Crystal & System & Theory & Remark & ε$_{in}$-plane imposed through the basal lattice constant (tensile strain positive) [%] & in-plane strain ε$_{∥}$ applied via c (> 0 for tension) [%] \\
\hline
rutile TiO2 with 2 Al for Ti and 1 O vacancy in 8 formula units & lowest arrangement found, (110) film strained 50% of the way to the lattice of SnO2, space group P1 & r2SCAN+rVV10 & not checked against measurements; the film keeps a shear from its dopants' order & 2.35 & 4.19 \\